| Formula | Symmetry | System | Method | Remark | Result |
|---|---|---|---|---|---|
| rhombohedral MnNi2Al4 | R-3m | Cu(Ni), 1 of 8 replaced | PBEsol | - | unit-cell parameter a 4.043 Å; lattice constant c 19.57 Å; doped-site bond distance d_avg, averaged over the 11 nearest neighbours 2.590 Å; ΔV_atom/V_atom 0.438 % |
| monoclinic NbMoAs2 | Pc | - | LDA | doubtful: it includes the strain energy of another functional's geometry | ΔE_f -0.50 eV per atom |
| orthorhombic ordered Sn0.5Ge0.25Si0.25 | Ama2 | V(Ge)⁰, simulation box of 32 atoms | PBEsol | - | density of states within about 0.4 eV of the Fermi energy 0.194 states/eV per atom |
| orthorhombic Pt5NiGeSi2(010) surface | Amm2 | t_film = 11.5 Å | HSE06 | - | vacuum work function 5.09 eV |
| cubic SrYPb6 | Fm-3m | - | OFR2 | doubtful | formation energy referenced to the Pm-3m phases of YPb3 and SrPb3 1.833 meV atom⁻¹ |
| rhombohedral lithium niobite(11-20) surface | R3m | t_film = 7.2 Å | HISS+SOC | doubtful: it includes the strain energy of another functional's geometry | E_surf 2.48 J/m^2 |
| W2Pd12InGa | I4/mmm | - | r²SCAN | - | V/N 15.2 Å³/atom |
| trirutile Ta2VO6 | - | Au(Ta), 1 of 8 replaced | PBEsol | not the ground state | net μ_spin per cell 8 Bohr magnetons; maximum spin magnetic moment on a single atom 1.677 Bohr magnetons |